| crystal | space group | theory | result |
|---|---|---|---|
| AgGeSr2 | Fm-3m, No. 225 | DFT-r2SCAN | unscreened free-carrier plasma energy ħω_p 3.70 eV; first (lowest) plasmon energy 7.85 eV; opaque-surface solar absorptance α_sol 50 %; T_lum (film thickness 10 nm) 29 %; average interband ε₂ between 800 and 2500 nm 14 |
| Y3PtAg2In3 | P-62m | DFT-r2SCAN | unscreened free-carrier plasma energy ħω_p 3.59 eV; smallest principal Drude plasma energy ħω_p 2.60 eV; first (lowest) plasmon energy 12.45 eV; plasmonic figure of merit −ε′/ε″ at 633 nm 0.09; opaque-surface solar absorptance α_sol 45 %; T_lum (film thickness 10 nm) 28 % |
| MgZn5Zr6 | Immm, No. 71 | DFT-r2SCAN | unscreened free-carrier plasma energy ħω_p 2.01 eV; smallest principal Drude plasma energy ħω_p 1.83 eV; first (lowest) plasmon energy 15.05 eV; opaque-surface solar absorptance α_sol 44 %; T_lum (film thickness 10 nm) 18 %; spectral width of the indefinite-permittivity range 0.00 eV |
| Ga4PdRh5 | P4/mmm, No. 123 | DFT-r2SCAN | unscreened free-carrier plasma energy ħω_p 3.98 eV; smallest principal Drude plasma energy ħω_p 2.54 eV; first (lowest) plasmon energy 19.44 eV; plasmonic figure of merit −ε′/ε″ at 633 nm 0.10; opaque-surface solar absorptance α_sol 41 %; T_lum (film thickness 10 nm) 25 % |
| Zr2AlSe | Cmcm | DFT-r2SCAN | unscreened free-carrier plasma energy ħω_p 3.36 eV; smallest principal Drude plasma energy ħω_p 1.25 eV; first (lowest) plasmon energy 17.95 eV; opaque-surface solar absorptance α_sol 50 %; T_lum (film thickness 10 nm) 31 %; spectral width of the indefinite-permittivity range 0.19 eV |
| CuIrRuSi | F-43m, No. 216 | DFT-r2SCAN | unscreened free-carrier plasma energy ħω_p 6.00 eV; first (lowest) plasmon energy 20.49 eV; opaque-surface solar absorptance α_sol 39 %; T_lum (film thickness 10 nm) 32 %; average interband ε₂ between 800 and 2500 nm 29 |
| Al3Ca2GaIr2 | Cm, No. 8 | DFT-r2SCAN | unscreened free-carrier plasma energy ħω_p 4.58 eV; smallest principal Drude plasma energy ħω_p 2.28 eV; first (lowest) plasmon energy 14.46 eV; plasmonic figure of merit −ε′/ε″ at 633 nm 0.85; opaque-surface solar absorptance α_sol 41 %; T_lum (film thickness 10 nm) 45 % |
| LaEu2SnN | P4/mmm | r2SCAN+rVV10 | unscreened free-carrier plasma energy ħω_p 0.91 eV; smallest principal Drude plasma energy ħω_p 0.78 eV; first (lowest) plasmon energy 11.36 eV; opaque-surface solar absorptance α_sol 58 %; T_lum (film thickness 10 nm) 36 %; spectral width of the indefinite-permittivity range 0.00 eV |
| AgLa2Pd9 | P4/mmm, No. 123 | DFT-r2SCAN | unscreened free-carrier plasma energy ħω_p 3.47 eV; smallest principal Drude plasma energy ħω_p 3.01 eV; first (lowest) plasmon energy 9.45 eV; opaque-surface solar absorptance α_sol 50 %; T_lum (film thickness 10 nm) 26 %; spectral width of the indefinite-permittivity range 0.00 eV |
| Al3La2Mg | P63/mmc, No. 194 | DFT-r2SCAN | unscreened free-carrier plasma energy ħω_p 3.03 eV; smallest principal Drude plasma energy ħω_p 2.94 eV; first (lowest) plasmon energy 12.43 eV; plasmonic figure of merit −ε′/ε″ at 633 nm 0.04; opaque-surface solar absorptance α_sol 37 %; T_lum (film thickness 10 nm) 15 % |
| AlCaMg | Imma, No. 74 | DFT-r2SCAN | unscreened free-carrier plasma energy ħω_p 5.26 eV; smallest principal Drude plasma energy ħω_p 4.65 eV; first (lowest) plasmon energy 11.52 eV; plasmonic figure of merit −ε′/ε″ at 633 nm 0.81; opaque-surface solar absorptance α_sol 30 %; T_lum (film thickness 10 nm) 33 % |
| IrNb2Te6 | C2/m, No. 12 | r2SCAN+rVV10 | unscreened free-carrier plasma energy ħω_p 2.76 eV; smallest principal Drude plasma energy ħω_p 1.55 eV; first (lowest) plasmon energy 18.59 eV; opaque-surface solar absorptance α_sol 55 %; T_lum (film thickness 10 nm) 42 %; spectral width of the indefinite-permittivity range 0.00 eV |